GGA-PBE predicts that Sm2RuAl3 [R-3m] has a density of 6.70 g/cm³, an energy above competing phases of 16 meV/atom and a states at Fermi level of 0.84 per eV per atom.
GGA-PBEsol gives YPt2Si2 [P4/nmm] (compare: elements) a volume in PBEsol of 16.88 Å³ per atom and a formation energy in PBEsol of -1.155 eV per atom.
r2SCAN+rVV10 predicts that RbCrTe2 [R3m] has a volume of 30.5 Å³/atom.
r²SCAN gives NiMn2Cr2O8 [P1] an energy of formation of -2.01 eV/atom.
HSE predicts that Cs2AuVS4 [Fddd] has a computed least direct gap of 2.39 eV.
r2SCAN+rVV10 predicts that CsRbTe [F-43m] has a density of 3.50 g/cm³, an energy above competing phases of 47 meV/atom and a cohesive energy of 2.57 eV/atom.
HSE gives Cu6TiWS8 [F-43m] a computed band gap of 2.11 eV.
r²SCAN predicts that SrBiRuO6 [P-31m] has a volume of 14.9 Å³/atom.
r²SCAN predicts that Ag3BS3 [R3c] has an energy of formation of -0.24 eV/atom.
r²SCAN gives Na2Bi [P6/mmm] a net moment of 0.00 μB/atom.
r²SCAN gives AlHSe [P21/m] an energy of formation of -0.59 eV/atom.
GGA-PBE predicts that CrBS3 [R-3] has a density of 2.67 g/cm³, an energy above competing phases of 36 meV/atom and a cohesive energy of 4.45 eV/atom.
r²SCAN gives ScMoF6 [Fm-3m] a net moment of 0.00 μB/atom.
r2SCAN+rVV10 predicts that Rb2AsTe3 [P2] has a volume of 39.1 Å³/atom.
r2SCAN+rVV10 gives Na2CuBe3P3 [Cm] a volume of 14.7 Å³/atom.
r²SCAN predicts that Nb2Se [C2/m] has a density of 7.81 g/cm³, an energy above competing phases of -21 meV/atom, a cohesive energy of 5.75 eV/atom and a states at Fermi level of 0.53 per eV per atom.